{"compound": "low quartz (SiO2)", "system": "pair made of an interstitial H atom and a F-for-O substitution (H_i–F_O), most stable configuration of each charge state", "method": "HSE06 hybrid DFT", "remark": "the pair may not be bound; energies and stresses disagree on it; not checked against measurements", "pressure coefficient of the transition level's height above the valence band (0/-2) [meV/GPa]": -35, "pressure coefficient of the transition level's depth below the conduction band (0/-2) [meV/GPa]": 140}
{"compound": "antipolar orthorhombic (Pbca) Hf0.5Zr0.5O2 with Si on 6.25% of the cation sites", "system": "clamped to the polar phase's (001) plane at 0% biaxial strain, in its own lowest orientation, one quasi-random Hf15Zr15Si2O64 cell", "method": "DFT (PBEsol)", "remark": "not checked against measurements", "shortest edge of the pseudocubic cell [Å]": 5.018, "middle edge of the pseudocubic cell [Å]": 5.037, "longest edge of the pseudocubic cell [Å]": 5.283}
{"compound": "gaseous Ta(vinyl)Cl4", "system": "name: tetrachloro(vinyl)tantalum", "method": "r2SCAN-D4//ωB97X-D3(BJ)", "remark": "not checked against measurements", "vertical ionization energy [eV]": 10.01, "adiabatic ionization energy (the cation is rearranged) [eV]": 8.75, "vertical electron affinity [eV]": 1.86, "adiabatic electron affinity [eV]": 2.14, "anion vertical detachment energy [eV]": 2.36}
{"compound": "the gas-phase reaction AgMe → Ag + Me", "method": "ωB97M-V//PBE0-D3(BJ)", "remark": "may be wrong, to judge by measurements", "bond dissociation enthalpy at 298 K [kJ/mol]": 186.8, "Gibbs energy of reaction at 298 K and 1 bar [kJ/mol]": 153, "Gibbs energy of reaction at 500 K and 1 bar [kJ/mol]": 129, "Gibbs energy of reaction at 700 K and 1 bar [kJ/mol]": 106}